Crystal & Symmetry & System & Method & Result & lab value \\
\hline
MgNiIr4Zn2 & Pmn21, No. 31 & (010) face, slab: large & r²SCAN & H2O adsorption energy using the regularized-restored SCAN (r²SCAN) functional -0.38 eV; NH3 adsorption energy using the regularized-restored SCAN (r²SCAN) functional -1.02 eV; ΔE_ad(H2O) − ΔE_ad(NH3) from DFT with r²SCAN 0.64 eV & - \\
delafossite silver indium oxide & - & - & HSE06 & calculated E_gap 1.63 eV & band gap 1.92 eV (α, delafossite) \\
Ag2CdSiTe3Se & Cm, No. 8 & - & r2SCAN+rVV10 & calculated minimum direct energy gap 0.68 eV & - \\
K2AgSbS4 & I-4, No. 82 & - & r2SCAN+rVV10 & volumetric mass density 3.28 g cm⁻³; crystal binding energy relative to isolated atoms 3.28 eV/atom & - \\
CrVO4-type titanium orthosilicate & - & ion: H, by: interstitial, directions: 1 & a learned potential (on structures that it relaxed and DFT didn't) & MLFF-predicted migration energy E_m of H_i along the easiest route 0.08 eV & - \\
La2CuSiI & P63/mmc, No. 194 & - & r²SCAN & average volume per atom 26.9 Å³/atom & - \\
Sc3Cu5 & P4/mmm & - & PBEsol & average volume per atom 15.1 Å³/atom & - \\
MgIn3As3Te & R3m & (11-20) surface & r2SCAN+rVV10 & surface formation energy 0.63 J m⁻² & - \\
Sc6Ru6Ga17 & Fm-3m, No. 225 & - & r²SCAN & average volume per atom 16.4 Å³/atom & - \\
Sr2MnGe3(PO4)6 & P1, No. 1 & - & r2SCANh & volumetric mass density 3.92 g cm⁻³; ΔE vs. competing phases 30 meV atom⁻¹ & - \\
VSi2O6 & P-1 & bands: r2scan & constrained RPA (on r2SCAN's bands without spin) & on-site Coulomb repulsion U in the frontier d bands from constrained RPA 3.4 eV; U/W (cRPA, frontier d bands) 6.65; ratio of the intersite electron-transfer energy cost to the hopping-induced orbital broadening 5.34 & - \\
Rh3InSnS2 & R-3m, No. 166 & no spin & HSE06 & average volume per atom 17.6 Å³/atom & - \\
Cd2Zn2TeSe3 & C2, No. 5 & - & r2SCAN+rVV10 & elastic shear modulus 20 GPa; Young's modulus (Y) 54 GPa & - \\
VW3C4 & P63mc, No. 186 & - & PBEsol & compression modulus 381 GPa & - \\
Na2SrGeSb2(PO4)6 & C2/c & - & r²SCAN & E_form -2.27 eV/atom & - \\
zinc-blende ZnSe & F-43m & - & HSE06 & calculated minimum direct energy gap 2.48 eV & band gap 2.7 eV (p-type) \\